Hf in place of one Si atom 2.5 Å below the Si-terminated tetragonal MoSi2(112) surface
functional: r2SCAN+rVV10 on rescaled rev-vdW-DF2 geometries
remark: the same calculation in rev-vdW-DF2 missed its lab check on pure metals
Hf_Si defect formation energy with chemical potentials from solid Hf and solid Si: 0.90 eV
segregation energy ΔE$_{seg}$ referenced to a like site 4.4 Å beneath the surface (negative values favour this site): -0.24 eV

Ag substituting for one Al atom at a depth of 1.1 Å in Al-terminated Al$_{3}$Ta(110)
functional: RPBE on rescaled rev-vdW-DF2 geometries
remark: the same calculation in rev-vdW-DF2 missed its lab check on pure metals
Ag_Al defect formation energy with chemical potentials from solid Ag and solid Al: 1.02 eV
segregation energy ΔE$_{seg}$ referenced to a like site 4.0 Å beneath the surface (negative values favour this site): -0.30 eV

Cl in place of one Si atom 3.8 Å below the Co/Si-terminated CoSi2(110) surface
functional: rev-vdW-DF2
remark: this method missed its lab check on pure metals
Cl-for-Si substitutional energy with μ(Cl) = E(HCl, gas) − ½E(H$_{2}$, gas) and μ(Si) = E(solid Si) per atom: 3.02 eV

Nb in place of one Mo atom 2.1 Å below the Mo(110) surface
functional: rev-vdW-DF2
remark: this method missed its lab check on pure metals
Nb_Mo defect formation energy with chemical potentials from solid Nb and solid Mo: -0.37 eV
segregation energy ΔE$_{seg}$ referenced to a like site 4.4 Å beneath the surface (negative values favour this site): 0.02 eV

substitutional N at a site 2.2 Å below the Nb(110) surface, off-site relaxation of N
functional: rev-vdW-DF2
remark: this method missed its lab check on pure metals; metastable, as a structure with a displaced host atom lies over 1 eV lower
substitution energy of N for Nb (N referenced to gas-phase NH$_{3}$ minus 3/2 H$_{2}$, Nb to solid Nb): 0.94 eV
segregation energy ΔE$_{seg}$ referenced to a like site 4.6 Å beneath the surface (negative values favour this site): 0.23 eV

Sb in place of one Si atom in the top plane of the Ni/Si-terminated NiSi(111) surface, axes b < a < c
functional: r2SCAN+rVV10 on rescaled rev-vdW-DF2 geometries
remark: the same calculation in rev-vdW-DF2 missed its lab check on pure metals
substitution energy of Sb for Si (Sb referenced to gas-phase SbH$_{3}$ minus 3/2 H$_{2}$, Si to solid Si): -2.08 eV
segregation energy ΔE$_{seg}$ referenced to a like site 4.9 Å beneath the surface (negative values favour this site): -2.24 eV

substitutional Ni at the Al site 2.2 Å below the Al/Ir-terminated IrAl(110) surface
functional: r2SCAN+rVV10 on rescaled rev-vdW-DF2 geometries
remark: the same calculation in rev-vdW-DF2 missed its lab check on pure metals
Ni-for-Al replacement energy (reference states: ferromagnetic solid for Ni, elemental solid for Al): 2.48 eV
segregation energy ΔE$_{seg}$ referenced to a like site 4.4 Å beneath the surface (negative values favour this site): -0.07 eV

one zirconium atom incorporated on the scandium sublattice of Al$_{3}$Sc at 2.6 Å below the Al/Sc-terminated (111) face
functional: rev-vdW-DF2
remark: this method missed its lab check on pure metals
Zr_Sc defect formation energy with chemical potentials from solid Zr and solid Sc: -0.18 eV
segregation energy ΔE$_{seg}$ referenced to a like site 4.9 Å beneath the surface (negative values favour this site): -0.02 eV